DFT results

reaction Ru(EtCp)2* → Ru(cyclo[C(CHCH3)CHCHCHCH])(EtCp)* + H* on Ru(0001) precovered with 7.5 O per nm², 1.59 nm² cell
functional: optB88-vdW//rev-vdW-DF2
remark: the same calculation in rev-vdW-DF2 missed its lab check on clean surfaces' barriers; the barrier may be too high, as the path starts above the reactants' lowest state
E_TS − E_IS, with the adsorbed reactant as initial state: 0.89 eV
E_TS(covered) − E_TS(clean), both relative to the gas phase: 0.41 eV

Hf(O)H⁺(g) dissociating from its rearranged geometry to HfH(g) and O⁺(g)
functional: ωB97M-V//ωB97X-D3(BJ)
remark: not checked against measurements
E_diss at 0 K: 14.09 eV

dehydrated amorphous SiO2 surface exposing strained silicon atoms and bearing 1.4 free OH groups per square nanometer, surface Si atom (bonded to 4 O, and to S of the adsorbate; 1.5 Å below the adsorbate-free surface's top heavy atom) beside intact adsorbed EtSH, coverage 0.69 per nm²
functional: r2SCAN+rVV10
remark: one small patch, and a learned potential made the glass; the surface is metastable, as it has a lower form; at best metastable, as a reacted form is lower
smallest bonded Si–O distance: 1.69 Å
largest bonded Si–O distance: 1.73 Å
surface–adsorbate Si–S bond length: 2.35 Å

melt-quenched amorphous InGaZnO4 (quench rate 3 K/ps), O atom (neighbours Ga at 1.83 Å (which has 4 O), Zn at 1.93 Å (5 O), In at 2.05 Å (5 O)), defect-free, quenched sample 3, 1 eV broadening, energy scale calibrated to ZnO's measured peak
functional: r2SCAN with a full core hole
remark: such values missed their lab check; a learned potential made the glass
O K-edge absorption onset at a cross section of 0.25 Mb: 532.13 eV
centroid energy of the O K-edge absorption spectrum between 528 and 548 eV: 538.38 eV
1st peak energy in O K-XANES (of 3 peaks): 535.5 eV
energy position of oxygen K-edge XANES peak 2 of 3: 542.1 eV
O K-edge absorption peak energy (3rd of 3 peaks): 545.5 eV

•C≡C3 dangling-bond defect centered on a top-layer Si site near the SiO2/4H-SiC{0001} interface (model 4), 0.9 Å into the 4H-SiC from interface 1, the Si face, (0001), of 4H-SiC against SiO2, total charge 0, reaction: C• + H2O → C-OH + H
functional: r2SCAN + transition-state theory with a kT/h prefactor
remark: one path at one site in one model; not checked against measurements
log10 of the zero-point-energy-corrected forward reaction frequency in Hz (s⁻¹) at 125 °C: -12.6
log10 of the zero-point-energy-corrected forward reaction frequency in Hz (s⁻¹) at 400 °C: -1.9
decadic logarithm of the ZPVE-corrected rate constant of the reverse reaction in s⁻¹ at 125 °C: 3.8
decadic logarithm of the ZPVE-corrected rate constant of the reverse reaction in s⁻¹ at 400 °C: 7.8

Mo(N(CH3)2)4 adsorbed on Mo(110) precovered with 3.4 C2H5 per nm², 1.75 nm² cell
functional: rev-vdW-DF2
remark: this method missed its lab check on clean surfaces; an adsorbed state may be short-lived
shift in adsorption energy vs. the clean surface (positive if weaker): 1.66 eV

theta-Al2O3 (space group C2/m), oxygen monovacancy, charge -1, spin 1/2, on the O site with 3 Al at a mean 1.79 Å, about Cs symmetry, nucleus: O with 3 Al at 1.75 to 1.87 Å, 5.73 Å from the atom with the most spin
functional: HSE
spin-up minus spin-down p occupation in the atom's PAW sphere: 0.008 electrons

initially bare Si0.5Ge0.5(100), with buckled dimers (p(2×2)), after adsorbing 3.3 F per nm², reaction F(g) → F(surface), 1.23 nm² cell
functional: HSE06//r2SCAN+rVV10
remark: r2SCAN+rVV10 missed its lab check on metals; one random arrangement of the alloy
coverage-averaged reaction energy, 0 → this coverage: -5.34 eV

amorphous SiBCN containing 8 atomic percent hydrogen (modeled as Si28B24N54C8H10), reaction Si-C + HF → Si-F + H-C of one molecule with one Si-C bond, at one 1.82 Å bond picked for a low transition state, with the attacked Si bonded to 3 N and 1 C, and the leaving C to 1 B and 2 Si at angles of 106° and 133° to the bond
functional: rev-vdW-DF2 on r2SCAN+rVV10 geometries
remark: the same calculation in r2SCAN+rVV10 missed its lab check on reaction energies; the glass is a bond-switching model; other bonds change too; this glass's gap and easiest reactions may be those of defects; the attacked bond doesn't fully break; counted from a lower form of the glass
reaction energy ΔE referenced to the isolated molecule and the bare glass, negative if favorable: -1.40 eV

Si(001)-(2×1):Cl, reaction GeH4(g) + Cl* → H* + GeH3Cl(g) (exchange with a surface group; the two bonds swap partners) at a surface Si atom, 2.36 nm² cell
functional: ωB97M-V//r2SCAN+rVV10
remark: not checked against measurements
transition-state energy relative to the adsorbed state: 1.66 eV
E_TS − E(separated reactants): 1.52 eV
reverse barrier from the adsorbed products: 1.44 eV
overall reaction barrier, maximum energy rise from any state to a subsequent state, including product desorption: 1.66 eV

Au on Se's site in free-standing monolayer InSe
functional: dielectric-dependent range-separated hybrid r2SCAN
thermodynamically stable charge state with the Fermi level at mid-gap: 1 e
maximum stable defect charge q_max: 1 e
lowest thermodynamically stable charge state: -1 e

H atom transfer from adsorbed SiHI2 to the Si-terminated CoSi2(111) surface, leaving SiI2*
functional: r2SCAN+rVV10//rev-vdW-DF2
remark: the same calculation in rev-vdW-DF2 missed its lab check
E_TS − E_IS, with the adsorbed reactant as initial state: 0.24 eV

gas-phase ion-pair formation e⁻ + SiMe(NH2)3 → Si(NH2)3⁺ + CH3⁻ + e⁻
functional: CCSD(T)//ωB97X-D3(BJ)
remark: not checked against measurements
thermodynamic threshold energy at 0 K: 9.32 eV

Al atom dissolved interstitially in amorphous Ru50Zr50, relaxed from the largest voids, mean over sites
functional: r²SCAN
remark: this method missed its lab check; a learned potential made the glass; single hops understate the barrier to diffusion
lowest barrier for a single hop: 1.08 eV

gas-phase ion-pair formation e⁻ + GeMeF → GeF⁺ + CH3⁻ + e⁻
functional: ωB97M-V//ωB97X-D3(BJ)
remark: not checked against measurements
thermodynamic threshold energy at 0 K: 10.16 eV

bare Cu(111), C atom (bonded to 3 H and N; one of 2 alike) of intact adsorbed HNMe2, coverage 1.14 per nm²
functional: r2SCAN+rVV10
smallest bonded C–H distance: 1.09 Å
largest bonded C–H distance: 1.10 Å
interatomic distance between bonded C and N atoms: 1.47 Å
vertical offset Δz from the highest non-H atom of the pre-adsorption surface: 2.9 Å